First-principles data

Ti2W3, (0001)-oriented film, approximately 9 Å thick, {111} in cubic notation, with aluminum replacing the outermost titanium
functional: DFT (LDA)
density of states within about 0.2 eV of the Fermi level: 1.060 states/eV per atom

C49 ZrSi2
functional: optB86b-vdW
density of states within about 0.2 eV of the Fermi level: 0.228 states/eV per atom

orthorhombic Hf4TiC2N3 (Immm, no. 71), (010) slab, 9.0 Å thick
functional: DFT (LDA)
density of states within about 0.2 eV of the Fermi level: 0.241 states/eV per atom

orthorhombic CaLa3Pt2 (Pmc21, no. 26), (110) slab, 13.0 Å thick
functional: DFT-r2SCAN
density of states within about 0.2 eV of the Fermi level: 0.936 states/eV per atom

monoclinic Ta2NbMo8 (C2/m, no. 12), (001) slab, 20.5 Å thick
functional: MVS
density of states within about 0.2 eV of the Fermi level: 0.576 states/eV per atom

orthorhombic SrMgPd (Pnma, no. 62), (100) slab, 7.5 Å thick
functional: DFT-HSE06
density of states within about 0.2 eV of the Fermi level: 0.362 states/eV per atom

tetragonal VPd2Au2 (I4/mmm, no. 139), (110) slab, 3.9 Å thick
functional: DFT-PBEsol
density of states within about 0.2 eV of the Fermi level: 0.980 states/eV per atom

tetragonal ordered Zr0.5Ti0.5Pd (P4/mmm, no. 123), (110) slab, 13.0 Å thick
functional: DFT (LDA)
density of states within about 0.2 eV of the Fermi level: 1.080 states/eV per atom

rhombohedral Rh2NiAl4 (R-3m, no. 166), (0001) slab, 6.7 Å thick
functional: DFT-PBEsol
density of states within about 0.2 eV of the Fermi level: 0.499 states/eV per atom

trigonal HfZrCN (P3m1, no. 156), (11-20) slab, 4.8 Å thick
functional: DFT-PBEsol
density of states within about 0.2 eV of the Fermi level: 0.577 states/eV per atom

orthorhombic Sc5Bi (Cmmm, no. 65), (100) slab, 8.9 Å thick
functional: DFT (LDA)
density of states within about 0.2 eV of the Fermi level: 1.802 states/eV per atom

monoclinic Ta6Nb5 (C2/m, no. 12), (001) slab, 12.4 Å thick
functional: DFT-r2SCAN
density of states within about 0.2 eV of the Fermi level: 1.280 states/eV per atom